Task: estimate the PBE0-D3(BJ)//ωB97X-D3(BJ) result for the electron-impact fragmentation of CoH₂F gas into a rearranged CoH₂⁺ cation and the atomic anion F⁻ (remark: not checked against measurements; a ground state's spin is unsure; a species has a lower, rearranged form).
Answer: 0 K thermochemical threshold energy 7.20 eV